{"compound": "amorphous InGaZnO4 (cooled at 270 K/ps)", "system": "O atom (bonded to 3 In and 1 Zn; 2.61 Å from the defect) at an O vacancy holding one H (charge +1; as H on metal; the missing O was bonded to 2 In and 1 Ga; nearest metals Ga at 1.9 Å, In at 2.3 Å, In at 2.6 Å, Zn at 2.8 Å and In at 3.1 Å)", "method": "HSE06 on r²SCAN geometries", "remark": "such values missed their lab check; a learned potential made the glass; the sign means little, as η is near 1", "C_Q(¹⁷O) [MHz]": 2.70}